Calculated properties

GaSiO2 [R-3m] | r²SCAN | atomic volume 13 Å^3/atom
AuSn5Ge [R-3m, no. 166] | r²SCAN | atomic volume 30 Å^3/atom
Mg2MoO4 [Fd-3m, no. 227] | r2SCAN+U | atomic volume 11 Å^3/atom
CaFeN2 [Fdd2] | r²SCAN | atomic volume 12 Å^3/atom